Compound & Method & Remark & Result \\
\hline
Ni/Cu(110) (single adatom) & transition-state theory on r2SCAN+rVV10 & this method missed its lab check on barriers & rate per path of hopping in the easiest direction (25 °C) 8.8e+06 s⁻¹; rate per path of hopping in the easiest direction (100 °C) 1.1e+08 s⁻¹; rate per path of hopping in the easiest direction (250 °C) 2e+09 s⁻¹; rate per path of hopping in the easiest direction (400 °C) 1e+10 s⁻¹ \\
single Ir adatom on F-terminated Si(111) (one F per surface Si atom) & transition-state theory on HSE06//r2SCAN+rVV10 with r2SCAN+rVV10's prefactor & the same calculation in r2SCAN+rVV10 missed its lab check on barriers; it lies within the top layers, so is no ordinary adatom; the saddle lies beneath the surface; may depend on the cell and k-mesh; an idealized termination & rate per path of hopping in the easiest direction (25 °C) 220 s⁻¹; rate per path of hopping in the easiest direction (100 °C) 23000 s⁻¹; rate per path of hopping in the easiest direction (250 °C) 4.6e+06 s⁻¹; rate per path of hopping in the easiest direction (400 °C) 8.7e+07 s⁻¹ \\
adsorbed Ag monomer on Ir(111) stretched biaxially by 1.5% & transition-state theory on r2SCAN+rVV10 & not checked against measurements; the program warned about an electronic state; only a scale, as the barrier is under 3 kT & rate per path of hopping in the easiest direction (250 °C) 9.7e+10 s⁻¹; rate per path of hopping in the easiest direction (400 °C) 1.8e+11 s⁻¹ \\
adsorbed Mo monomer on Ag(111) stretched biaxially by 1.5% & transition-state theory on r2SCAN+rVV10 & not checked against measurements; only a scale, as the barrier is under 3 kT & rate per path of hopping in the easiest direction (25 °C) 2.8e+11 s⁻¹; rate per path of hopping in the easiest direction (100 °C) 3.8e+11 s⁻¹; rate per path of hopping in the easiest direction (250 °C) 5.2e+11 s⁻¹; rate per path of hopping in the easiest direction (400 °C) 6.3e+11 s⁻¹ \\